{"formula": "Ca₂RhAl", "sg": "R3m", "case": "(11-20) face, 4.2 Å thick", "xc": "PBEsol+DMFT", "maximum long-time d-shell magnetic moment in the paramagnetic phase [μ_B]": 0.012, "maximum instantaneous local moment of a d shell [μ_B]": 0.919, "quasi-particle mass in units of the bare band mass": 1.006}
{"formula": "high-pressure clinoenstatite (MgSiO3)", "sg": "C2/c", "case": "C substituting for Si, 8.33% C", "xc": "HISS", "remark": "doubtful: the cell isn't fully relaxed", "computed widest band gap in the vicinity of the Fermi level [eV]": 7.986, "computed gap between the highest occupied and lowest unoccupied levels [eV]": 7.986, "lab value": "undoped MgSiO3 (enstatite, Pbca): band gap 8.8 eV (300 K, normal-incidence specular reflectance)"}
{"formula": "Zr₅Al₂Sb", "sg": "Fmmm", "case": "Sn_{Sb} defect, 1/4 substitution", "xc": "LDA", "mean density of states in a window of roughly ±0.4 eV centred on E_F [states/eV per atom]": 1.181}
{"formula": "IrRh2Co3Ni2", "sg": "C2/m", "xc": "r²SCAN", "mean bond length at the Ni site for 12-fold coordination [Å]": 2.591, "mean bond length at the Co site for 12-fold coordination [Å]": 2.591}
{"formula": "CrRh₃", "sg": "Pm-3m", "case": "(111) face, 8.6 Å thick", "xc": "r²SCAN+rVV10", "electron work function [eV]": 4.84}
{"formula": "CeCuAl", "sg": "P-62m", "xc": "GGA-PBEsol", "ΔE_f [eV per atom]": -0.28}
{"formula": "Au₄Ag₃In₂", "case": "(001) slab, roughly 8 angstroms thick, using the ordered phase's crystallographic axes, outermost silver atoms replaced by tin", "xc": "HSE", "mean density of states in a window of roughly ±0.2 eV centred on E_F [states/eV per atom]": 0.261}
{"formula": "Rb₂TeBr₆", "sg": "I4/m", "case": "(101) face, 18.6 Å thick", "xc": "HSEsol", "ionization energy [eV]": 6.57}
{"formula": "CoCu₂", "sg": "P-6m2", "xc": "EAM (force field)", "V/N [Å3/atom]": 11.7}
{"formula": "Y2ScC", "sg": "C2/c", "xc": "r²SCAN", "crystal density [g/cm^3]": 4.120, "⟨d_NN⟩ [Å]": 2.389, "lattice parameter a [Å]": 6.098, "lattice parameter b [Å]": 10.85, "unit-cell edge length c [Å]": 6.111, "interaxial angle β in the conventional cell [°]": 110.6}
{"formula": "VNbMo₂O₁₀", "sg": "P4mm", "case": "Va_{O}× defect (next to 1 Mo and 1 V), 28-site supercell", "xc": "r²SCAN", "average outward relaxation of the first-neighbor shell around the defect [Å]": -0.279, "max. displacement of host atoms [Å]": 2.103}
{"formula": "NbMoNi2Al4", "sg": "P-4m2", "case": "neutral Mo-on-Al antisite (next to 4 Al, 2 Mo, 2 Nb and 4 Ni), 32-atom cell", "xc": "r²SCAN+rVV10", "mean density of states in a window of roughly ±0.4 eV centred on E_F [states/eV per atom]": 0.811}
{"formula": "2H-MoTe₂", "case": "Ti_{Mo} defect, 1/8 substitution", "xc": "LDA", "computed widest band gap in the vicinity of the Fermi level [eV]": 0.455, "computed gap between the highest occupied and lowest unoccupied levels [eV]": 0.000, "lab value": "undoped MoTe2 (2H, P63/mmc): band gap 1.0 eV (indirect, bulk)"}
{"formula": "Ge₃Te₄", "sg": "R-3m", "case": "Pb_{Ge} defect (site 1 of 2), 1/12 substitution", "xc": "vdW-DF3-opt1", "mean density of states in a window of roughly ±0.4 eV centred on E_F [states/eV per atom]": 0.568}
{"formula": "ScZrRuGa", "sg": "P4mm", "case": "(110) face, 11.5 Å thick", "xc": "OFR2", "remark": "doubtful: it includes the strain energy of another functional's geometry", "E_surf [J/m²]": 1.76}
{"formula": "pilsenite (Bi4Te3)", "sg": "R-3m", "xc": "CAM-B3LYP", "remark": "doubtful", "computed widest band gap in the vicinity of the Fermi level [eV]": 1.692, "computed gap between the highest occupied and lowest unoccupied levels [eV]": 1.692}